* Ca4Cd2As2BiSb [Cm]: DFT-HSE06 calculated band gap E_g 1.11 eV
* silver thallium iron sulfide Ag2TlFeS4 [I-4]: DFT-r2SCAN V/N 23.3 Å3/atom
* indium vanadate (InVO4) [I41/a], +3% [100]/[001] shear strain: DFT-HSE06 average nearest-neighbour interatomic distance 1.797 Å, shortest V–neighbor distance in the first coordination shell 1.711 Å, distance from V to its farthest first-shell neighbor 1.725 Å
* lead(II) iodide (PbI2), freestanding sheet, biaxial in-plane strain ε = +0.5%: DFT-r2SCAN ionization energy 6.72 eV
* Zn2Hg2SeTe3 [P3m1]: DFT-r2SCAN formation energy from the elements -0.38 eV atom⁻¹
* tin(II) bromide (SnBr2) [P-3m1]: DFT (LDA) V/N 31.4 Å3/atom
* Al5NAs2Sb2 [R3m], lattice parameters set to Ga5NAs2Sb2 values: DFT (LDA) density of states N(E) averaged over approximately E_F ± 0.2 eV 0.105 states/eV per atom
* Gd2YMn4Sn4 intermetallic [Immm]: PET-OMat-S (machine-learned potential) (remark: not the ground state) lowest zone-centre optic mode frequency (negative when imaginary) 19.36 cm⁻¹